Q: What does ωB97X-D3(BJ) give for gaseous SiClBr3⁺ (doublet, cation of: tribromochlorosilane)?
A: The max. bond angle Br-Si-Cl is 117 deg.

Q: What does ωB97X-D3(BJ) give for gaseous SiClBr2I⁻ (doublet, anion of: dibromochloroiodosilane)?
A: The max. bond angle Br-Si-Cl is 103 deg, the smallest bromine–silicon–iodine angle is 100 deg, the max. bond angle Br-Si-I is 149 deg and the Cl-Si-I bond angle is 99 deg.